At the MS2 level, AlRuTi2 [P4/mmm] shows a DOS near EF (about ±0.2 eV) of 0.902 states/eV per atom and an avg. Fermi velocity vF of 2.318 10⁵ m/s.

At the SCAN level, Fe2KAs2 [I4/mmm] shows a DOS near EF (about ±0.2 eV) of 0.565 states/eV per atom, a spin polarization around the Fermi energy of -18.56 % and a max. atomic spin moment ms of 1.452 Bohr magnetons.

According to rev-vdW-DF2, InTiMgC [P-6m2] has a DOS near EF (about ±0.2 eV) of 0.313 states/eV per atom.

At the rVV10 level, AsSb3 [Cm] (biaxially strained by +0.5% in the (100) plane) (remark: doubtful) shows a DOS near EF (about ±0.2 eV) of 0.075 states/eV per atom.

At the r2SCAN level, ordered Sn0.3Si0.7 [I-4m2] shows a DOS near EF (about ±0.2 eV) of 0.116 states/eV per atom.

At the revPBE level, Ti2WZrC4 [R-3m] (biaxially strained by -1.5% in the (0001) plane) shows a DOS near EF (about ±0.2 eV) of 0.256 states/eV per atom.

According to PBEsol, dichromium tritelluride [R-3] (+2.4% [0001] uniaxial strain) (remark: doubtful) has a DOS near EF (about ±0.2 eV) of 0.302 states/eV per atom and a spin polarization around the Fermi energy of 44.71 %.

According to PBEsol, NiCoGeSi [Pmc21] (biaxially strained by -2.25% in the (100) plane) has a DOS near EF (about ±0.2 eV) of 0.294 states/eV per atom.